First-principles data

| Compound | Symmetry | Functional | Result |
|---|---|---|---|
| Pd/Pd(100) (ε = +2%, T = 390 K, F = 0.3 ML/s) | - | PBE barriers and bonds in kinetic Monte Carlo | log10 of the islands per cm² 13.04; seed left bare at 1 ML 12.4 % |
| K₂Li₆Pd | P-3m1 | r²SCAN | calculated band gap 0.00 eV |